DFT results

* fluorosilicate glass (SiOF) with 7% F (modelled as Si36F8O68), reaction Si-O + H2S → Si-SH + H-O of one molecule with one Si-O bond, at one 1.62 Å bond picked for a low transition state, with the attacked Si bonded to 1 F and 3 O, and the leaving O to 2 Si at an angle of 122° to the bond: PBE0-D3(BJ) on r2SCAN+rVV10 geometries (remark: not checked against measurements; the glass is a bond-switching model) energy of the molecule beside the bond before it reacts (relative to the free gas and the empty glass) -0.05 eV
* As₂Se₃ (amorphous), reaction As-Se + HCl → As-Cl + H-Se of one molecule with one As-Se bond, at one 2.4 Å bond picked as typical, with the attacked As bonded to 3 Se, and the leaving Se to 1 Se and 1 As at an angle of 97° to the bond: r2SCAN on r2SCAN+rVV10 geometries (remark: not checked against measurements; a learned potential made the glass; includes a lasting rearrangement of the glass) energy of the molecule beside the bond before it reacts (relative to the free gas and the empty glass) -0.15 eV
* organosilicate glass (SiCOH) with CH2 as a quarter of its bridges (modelled as Si32C16O48H32), reaction Si-C + H2S → Si-SH + H-C of one molecule with one Si-C bond, at one 1.84 Å bond picked as typical, with the attacked Si bonded to 3 O and 1 C, and the leaving C to 2 H and 2 Si at angles of 110°, 110° and 110° to the bond: rev-vdW-DF2 on r2SCAN+rVV10 geometries (remark: not checked against measurements; the glass is a bond-switching model) energy of the molecule beside the bond before it reacts (relative to the free gas and the empty glass) -0.48 eV
* densified non-crystalline SiO₂, reaction Si-O + NH3 → Si-NH2 + H-O of one molecule with one Si-O bond, single 1.64 Å bond picked for low TS energy, attacked Si 4-fold coordinated by O, leaving O 2-fold coordinated by Si, bond angle at that O 122°: r2SCAN+rVV10 (remark: not checked against measurements; the glass is a bond-switching model) energy of the molecule beside the bond before it reacts (relative to the free gas and the empty glass) -0.39 eV
* Al₃O₃N (amorphous), reaction Al-N + H2 → Al-H + H-N of one molecule with one Al-N bond, at one 2.04 Å Al–N bond selected for a low transition-state energy, attacked Al coordinated by 1 O and 3 N, leaving N by 4 Al at 107°, 110° and 112° to that bond: r2SCAN on r2SCAN+rVV10 geometries (remark: not checked against measurements; a learned potential made the glass; the search is unsure in glasses with a metal) energy of the molecule beside the bond before it reacts (relative to the free gas and the empty glass) 0.79 eV
* Zn₂SiO₄ (amorphous), reaction Si-O + NH3 → Si-NH2 + H-O of one molecule with one Si-O bond, reaction at Si in 4-fold O coordination, cleaving a representative 1.64 Å bond to O that is linked to 1 Si and 2 Zn at 121° and 125° to the cleaved bond: r2SCAN on r2SCAN+rVV10 geometries (remark: not checked against measurements; a learned potential made the glass; other bonds change too; the search is unsure in glasses with a metal) energy of the molecule beside the bond before it reacts (relative to the free gas and the empty glass) 1.14 eV
* GeSe (amorphous), reaction Ge-Se + NH3 → Ge-NH2 + H-Se of one molecule with one Ge-Se bond, for a representative 2.4 Å Ge–Se bond, attacked Ge coordinated by 2 Se and 2 Ge, leaving Se by 2 Ge, Ge–Se–Ge angle 94°: r2SCAN on r2SCAN+rVV10 geometries (remark: not checked against measurements; a learned potential made the glass; other bonds change too) energy of the molecule beside the bond before it reacts (relative to the free gas and the empty glass) 0.55 eV
* hydrogenated a-Si containing 10 atomic percent hydrogen (represented by H₁₂Si₁₀₈), reaction Si-H + H2S → Si-SH + H2 of one molecule with one Si-H bond, representative 1.5 Å Si–H bond, attacked Si with 1 H + 3 Si neighbours, leaving H with 1 Si: PBE0-D3(BJ) on r2SCAN+rVV10 geometries (remark: not checked against measurements; a learned potential made the glass; other bonds change too; some cells of the glass have a lower form) energy of the molecule beside the bond before it reacts (relative to the free gas and the empty glass) -0.59 eV
* La₂Hf₂O₇ (amorphous), reaction Hf-O + H2 → Hf-H + H-O of one molecule with one Hf-O bond, at one 2.15 Å bond picked for a low transition state and for a low product, with the attacked Hf bonded to 6 O, and the leaving O to 2 Hf and 2 La at angles of 90°, 123° and 126° to the bond: r2SCAN+rVV10 (remark: not checked against measurements; a learned potential made the glass; other bonds change too; the search is unsure in glasses with a metal; the energy may include a settling of the glass) energy of the molecule beside the bond before it reacts (relative to the free gas and the empty glass) 0.41 eV
* amorphous SiOCN with 11% H (modelled as Si40O40N18C10H14), reaction Si-N + HBr → Si-Br + H-N of one molecule with one Si-N bond, at one 1.75 Å bond picked for a low transition state and for a low product, with the attacked Si bonded to 2 O and 2 N, and the leaving N to 3 Si at angles of 125° and 126° to the bond: PBE0-D3(BJ) on r2SCAN+rVV10 geometries (remark: not checked against measurements; the glass is a bond-switching model) energy of the molecule beside the bond before it reacts (relative to the free gas and the empty glass) -0.63 eV
* HfSiO₄ (amorphous), reaction Si-O + NH3 → Si-NH2 + H-O of one molecule with one Si-O bond, single representative site, bond length 1.59 Å, bond angle 157° at the leaving O, nearest neighbors 4 O for the attacked Si and 1 Si and 1 Hf for the leaving O: rev-vdW-DF2 on r2SCAN+rVV10 geometries (remark: not checked against measurements; a learned potential made the glass; other bonds change too; the search is unsure in glasses with a metal) energy of the molecule beside the bond before it reacts (relative to the free gas and the empty glass) -1.50 eV